* CsCaThF7 [Amm2]: r2SCAN+U ΔSCF estimate estimated depth of the Eu²⁺ 5d level below the conduction band minimum -0.03 eV